DFT results

1. first transition state in the aqueous oxidation of the Si-Si bond of SiF3-SiH2PH2 (a cluster model of phosphorus-doped silicon) by peracetic acid, 3 further explicit waters, etchant at 1 mol/L, multistep oxidation; at this point: Si-O forms and H transfer: ωB97M-V/SMD//B3LYP-D4 Si-Si WBO (bond to leaving group) 0.90, net atomic charge of the silicon centre from intrinsic atomic orbitals 1.63 e, q_IAO(leaving Si) 0.31 e, Wiberg bond index (WBI) for the incipient Si–O bond 0.24
2. the first transition state in the aqueous cleavage of the Si-Si bond of SiH(OH)-SiH2 in the ring SiH(OH)(SiH2)5 (a cluster model of amorphous silicon) by OH⁻, 3 further explicit waters, etchant at 1 mol/L, associative path; at this point: Si-O forms: ωB97M-V/SMD//B3LYP-D4 Si-Si WBO (bond to leaving group) 0.95, net atomic charge of the silicon centre from intrinsic atomic orbitals 0.74 e, q_IAO(leaving Si) 0.18 e, Wiberg bond index (WBI) for the incipient Si–O bond 0.17
3. the second transition state in the aqueous cleavage of the Si-Si bond of Si(SiH3)2(OH)-SiH3 (a cluster model of silicon) by OH⁻, no further explicit waters, etchant at 1 mol/L, associative path; at this point: Si-Si breaks: ωB97M-V/SMD//B3LYP-D4 Si-Si WBO (bond to leaving group) 0.51, net atomic charge of the silicon centre from intrinsic atomic orbitals 0.96 e, q_IAO(leaving Si) -0.03 e
4. the first intermediate in the aqueous cleavage of the Si-Si bond of Si(OH)2-Si on an edge of a ten-atom cage cut from silicon and capped with H, as on a (100) face (a cluster model of silicon) by water (helped by NH3), 3 further explicit waters, etchant at 1 mol/L, associative path; at this point: adduct: ωB97M-V/SMD//B3LYP-D4 Si-Si WBO (bond to leaving group) 0.84, net atomic charge of the silicon centre from intrinsic atomic orbitals 1.26 e, q_IAO(leaving Si) -0.07 e